Calculated properties

Q: What does r2SCAN give for Hf3Pd2Zn in P4mm?
A: The cell volume per atom is 18 Å^3/atom.

Q: What does r2SCAN give for AlMo in No. 129?
A: The mean Bader effective charge Q_B of Mo is -0.69 e and the mean Bader effective charge Q_B of Al is 0.69 e.

Q: What does r2SCAN give for YIrGa6 in P4/mmm?
A: The electron occupation of the 4d subshell per yttrium atom is 2.0, the occupied Y 4d band centre relative to E_F is -2.70 eV, the electron occupation of the 5d subshell per iridium atom is 8.2, the occupied Ir 5d band centre relative to E_F is -3.04 eV, the electron occupation of the 4s subshell per gallium atom is 1.0 and the occupied Ga 4s band centre relative to E_F is -7.09 eV.

Task: estimate the r2SCAN result for TlIrS2O8 in No. 147.
Answer: mean Bader effective charge Q_B of Tl 0.89 e, mean Bader effective charge Q_B of Ir 1.67 e, mean Bader effective charge Q_B of S 4.05 e and mean Bader effective charge Q_B of O -1.33 e